First-principles data

At the HSE06 on r2SCAN geometries level, an O atom (bonded to 2 Ga and 1 Zn; to 1 In, 2 Ga and 1 Zn without the defect; 2.83 Å from the defect) at interstitial H (charge -1; as a hydroxyl; nearest metals In at 2.6 Å, Zn at 2.6 Å, Ga at 3.0 Å, Ga at 3.0 Å and Ga at 3.1 Å) in amorphous InGaZnO4 of low density (5.24 g/cm³) (remark: such values missed their lab check; a learned potential made the glass; metals trap two of the electrons, and in HSE06 such forms are almost never as stable as charge +1) shows a C_Q(¹⁷O) of 4.96 MHz.